Formula; System; Method; Remark; Surface segregation energy from a substitutional site in bulk Rh, solute left at its as-cleaved site (negative if bound) [eV]
Sn at the Σ9 (114)[1-10] symmetric tilt grain boundary in fcc Rh; one solute atom per 1.23 nm²; DFT (r2SCAN); "not checked against measurements; the host has moments that may be an artifact; the fracture surfaces are metastable"; -0.92